DFT results

- Ag7NbS6 in #1: r²SCAN hole effective mass at 15° from the a* axis 0.37 m0, m* of holes at 11° from the c-axis 1.7 m0, mh* (12° from b*) 4.9 m0
- ordered Mg0.75Zn0.25Cl2 in #166: r²SCAN+rVV10 basal-plane hole effective mass 3.8 m0, hole effective mass along the c axis 2.9 m0
- LiLa4AuO8 in #65: r²SCAN hole effective mass along the c axis 2.9 m0, mh* along a 3.0 m0
- TaNbIr2Ge2 in #6: r²SCAN effective mass of holes along c* 0.75 m0, b-axis hole mass mh,b 0.75 m0, mh* along a 0.76 m0